Computed values

When CuMgPu2O8 (Cmmm) is calculated with DFT (r2SCAN), the computed E_gap is 0.14 eV. When Cs3ErSc2Te6 (C2/m) is calculated with hybrid DFT (HSE06) (remark: 4f levels left out), the computed E_gap is 1.65 eV. We ran hybrid DFT (HSE06) on Ba10CuZn4W5O30 (C2/m) and found that its computed E_gap is 3.44 eV. When LiInRh4O8 (F-43m) is calculated with hybrid DFT (HSE06), the computed E_gap is 2.35 eV. When CoNb2O6 (P42/mnm) is calculated with hybrid DFT (HSE06), the computed E_gap is 3.14 eV. We ran DFT (r2SCAN) on Bi2TiO5 (Cmcm) and found that its computed E_gap is 2.09 eV. We ran hybrid DFT (HSE06) on La2AuInSe5 (Cmc2_1) and found that its computed E_gap is 1.53 eV. When Na2Al2O(BO3)2 (Cc) is calculated with hybrid DFT (HSE06), the computed E_gap is 6.35 eV. When C14H15BrClN3O3 (P-1) is calculated with hybrid DFT (HSE06), the computed E_gap is 1.80 eV. We ran DFT (r2SCAN) on Pd3Au2Bi2 (C2/m) and found that its computed E_gap is 0.00 eV. We ran hybrid DFT (HSE06) on Nd2AuP2O (C2/m) (remark: 4f levels left out) and found that its computed E_gap is 0.00 eV. When Rb2MgBrCl3 (Immm) is calculated with r²SCAN+rVV10, the computed E_gap is 5.16 eV.